Computed values

- Y4AgHg2In (R-3m), (11-20) surface, 7.8 Å film: r²SCAN+rVV10 E_vac − EF 3.8 eV
- ordered TiSi0.5Ge0.5 (P2/m, No. 10), neutral Ge antisite on the Ti site (Ge(Ti)), +1.5% biaxial strain in the (001) plane of the ordered structure, 24-atom supercell, referenced to the pure elements: PBE (remark: doubtful: it includes the strain energy of another functional's geometry) formation energy 1.8 eV